[r²SCAN+rVV10] Ru/1H-MoS2 monolayer with one upper-face S monovacancy (one Ru atom, no substrate), in its adsorbed configuration, reached from the upper face: Bader partial charge of ruthenium = 0.12 e, Hirshfeld atomic spin moment, Ru = 1.87 μ_B, spin moment of the whole cell (N↑ − N↓) = 2 μ_B, d_min(Ru–Mo) = 2.62 Å
[r²SCAN+rVV10//rev-vdW-DF2] conversion of IrCl2* + H* into IrCl* + HCl* on the Si-terminated IrSi(011) slab (bulk cell with b < a < c) (remark: the same calculation in rev-vdW-DF2 missed its lab check): E_TS − E_IS, with the reactants adsorbed separately as the initial state = 1.30 eV
[B2GP-PLYP-D3(BJ)//ωB97X-D3(BJ)] gas-phase dissociative ionization e⁻ + AlCpCl → AlCp + Cl⁺ + 2 e⁻ (remark: not checked against measurements): thermochemical reaction threshold ΔE(0 K) = 15.62 eV
[PBEsol (partly with r²SCAN force constants) + T-matrix and Boltzmann transport] wurtzite AlN (P63mc), interstitial Zn, charge +2, no free-carrier scattering, 1e20 defects/cm³ (remark: the same calculation in r2SCAN missed its lab check on dopants that give free carriers; the defect's scattering is probably a little low): mean phonon relaxation rate due to defect scattering at 2 THz = 3.3 ns⁻¹, mean phonon relaxation rate due to defect scattering at 3 THz = 170 ns⁻¹, mean phonon relaxation rate due to defect scattering at 4 THz = 130 ns⁻¹, mean phonon relaxation rate due to defect scattering at 6 THz = 95 ns⁻¹, mean phonon relaxation rate due to defect scattering at 8 THz = 150 ns⁻¹, mean phonon relaxation rate due to defect scattering at 12 THz = 170 ns⁻¹